According to GGA-PBEsol, Au-doped Cu Σ5 (310)[001] symmetric tilt grain boundary (fcc) (one solute atom per 0.81 nm²) (remark: the same calculation in r2SCAN missed its lab check) has a segregation energy from a substitutional site in bulk Cu (negative if bound) (most stable site) of -0.68 eV.